Simulation summary

Li2YScS4 (P2/m) was studied in DFT (LDA), where its volume equals 17.9 Å³/atom. Within rev-vdW-DF2, ordered ZrPtSe2.5Te1.5 (P3m1) (-1.2% biaxial strain parallel to (0001)) is found to have a volume of 24.5 Å³/atom. CrRh3 (Pm-3m) (+2% biaxial strain parallel to (001)) was studied in DFT (LDA), where its volume equals 13.1 Å³/atom. SrSnZr2O6 (R3) (at p = 4 GPa) was studied in hybrid DFT (HSE06), where its volume equals 14.2 Å³/atom. Within MACE-MPA-0 (machine-learned potential), Sc2FeGa4Sn2 (I4/mmm) (+0.75% biaxial strain parallel to (001)) is found to have a volume of 19.5 Å³/atom. Sn2HfF8 (C2/m) (+0.75% biaxial strain parallel to (001)) was studied in rev-vdW-DF2, where its volume equals 17.1 Å³/atom. Mg3Pd4Ga2 (P-3m1) (+2.4% biaxial strain in the (0001) plane) was studied in HSE12, where its volume equals 16.0 Å³/atom. Within MACE-MPA-0 (machine-learned potential), Sc2AsBi (P4/mmm) is found to have a volume of 24.1 Å³/atom. Within PBEsol+D3(BJ), InGeP (P3m1) (-0.75% biaxial strain parallel to (0001)) is found to have a volume of 23.6 Å³/atom. Bi6Se4S2Te3 (C2/m) was studied in rev-vdW-DF2, where its volume equals 30.3 Å³/atom. Nb4Zn (Fmmm) was studied in MACE-MPA-0 (machine-learned potential), where its volume equals 17.5 Å³/atom. Within DFT (r2SCAN), Sr2MgH6 (P-3m1) (+2% [11-20] uniaxial strain) is found to have a volume of 12.2 Å³/atom.